| compound | system | theory | remark | isotropic ¹¹⁵In hyperfine coupling [MHz] | principal ¹¹⁵In hyperfine value (smallest in size) [MHz] | principal ¹¹⁵In hyperfine value (middle in size) [MHz] | principal ¹¹⁵In hyperfine value (largest in size) [MHz] |
|---|---|---|---|---|---|---|---|
| amorphous InGaZnO₄ generated with a cooling rate of 270 K/ps | In atom (neighbours O at 2.07, 2.12, 2.17, 2.18 and 2.20 Å; nearest metal In at 3.29 Å; 6.44 Å from the defect) at an O vacancy holding one H (charge 0; as H on metal; the missing O was bonded to 2 In and 1 Zn; nearest metals In at 2.0 Å, Zn at 2.1 Å, In at 2.6 Å, Ga at 3.2 Å and Ga at 3.3 Å) | LAK on r²SCAN geometries | not checked against measurements; a learned potential made the glass; it may ionize in a larger cell; the isotropic part lacks core polarization; this form is never the stable one in HSE06 | 214 | 211 | 211 | 219 |